Calculated properties

Within TASK, an O vacancy with added H near the interface of amorphous SiO2 on amorphous InGaZnO4 (model 2) (1.2 Å into the amorphous InGaZnO4 from interface 1) (remark: one site in one model; shallow levels aren't counted; the passivant doesn't stay bonded at the defect; the defect moves or rebonds away from this site; its depth differs with its charge) is found to have a stable charge with the Fermi level at the VBM of amorphous InGaZnO4 of 3 e and a stable charge with the Fermi level at the CBM of amorphous InGaZnO4 of 1 e. missing O atom with 2 Cl atoms added, near the boundary of amorphous Al2O3 on amorphous InGaZnO4 (depth in a-InGaZnO4 = 0.2 Å, relative to interface 1) was studied in HSE06 (remark: one site in one model; shallow levels aren't counted), where its stable charge with the Fermi level at the VBM of amorphous InGaZnO4 equals 2 e and its stable charge with the Fermi level at the CBM of amorphous InGaZnO4 equals 0.00 e. S-decorated O vacancy near the interface of amorphous HfO2 on amorphous InGaZnO4 (depth in a-InGaZnO4 = 0.8 Å, relative to interface 1) was studied in TASK (remark: one site in one model; shallow levels aren't counted; the passivant doesn't stay bonded at the defect; includes a wider rearrangement of the stack), where its stable charge with the Fermi level at the VBM of amorphous InGaZnO4 equals 4 e and its stable charge with the Fermi level at the CBM of amorphous InGaZnO4 equals 0.00 e.